## In3Ga4AsSb6 (Cm), Ge substituting for Sb (site 1 of 6), 1 in 18
DFT (r2SCAN) results
substitution energy E<sub>sub</sub>: 0.6 eV

## Pd<sub>2</sub>Te<sub>3</sub> (palladium telluride) (R-3c), Br-on-Te substitution, substitution level 1/18
DFT (r2SCAN) results
remark: doubtful: it relaxed to a cell whose proportions differ from the given one's by over 8%
substitution energy E<sub>sub</sub>: -0.2 eV

## TaTi3Si2Ge2 (Pmm2), Mo substituting for Ta, 1 in 4
DFT (PBEsol) results
substitution energy E<sub>sub</sub>: 0.3 eV

## 2H-WS<sub>2</sub> (P6<sub>3</sub>/mmc), Sn-on-S substitution, substitution level 1/16
rev-vdW-DF2 results
substitution energy E<sub>sub</sub>: 3.4 eV

## A15 Ta<sub>3</sub>Sn, Bi-on-Ta substitution, substitution level 1/24
DFT (r2SCAN) results
substitution energy E<sub>sub</sub>: 1.9 eV

## A15 Nb3Si (Pm-3n), Sn substituting for Nb, 1 in 24
DFT (PBEsol) results
substitution energy E<sub>sub</sub>: 0.5 eV

## CaCuAs (calcium copper arsenide) (P6<sub>3</sub>/mmc), Te-on-As substitution, substitution level 1/8
PET-OMat-S (machine-learned potential) results
substitution energy E<sub>sub</sub>: 0.4 eV

## Y<sub>4</sub>As<sub>3</sub>Te (P6<sub>3</sub>/mmc), Se-on-Te substitution, substitution level 1/6
BEEF-vdW results
remark: doubtful: it includes the strain energy of another functional's geometry
substitution energy E<sub>sub</sub>: -0.6 eV

## Mo<sub>5</sub>B<sub>3</sub> (molybdenum boride) (Fmmm), C-on-B substitution (10-fold site), substitution level 1/12
DFT (r2SCAN) results
substitution energy E<sub>sub</sub>: 2.0 eV

## intermetallic TiCuAl (I4mm), Au-on-Cu substitution, substitution level 1/9
SevenNet-l3i5 (machine-learned potential) results
substitution energy E<sub>sub</sub>: -0.3 eV

## intermetallic CaPd<sub>6</sub>Bi (P4/mmm), Sr-on-Ca substitution, substitution level 1/4
DFT (r2SCAN) results
substitution energy E<sub>sub</sub>: 0.7 eV

## Cu<sub>2</sub>HgSiS<sub>4</sub> (Pmn2<sub>1</sub>), Pt-on-Hg substitution, substitution level 1/4
MACE-MPA-0 (machine-learned potential) results
substitution energy E<sub>sub</sub>: 0.6 eV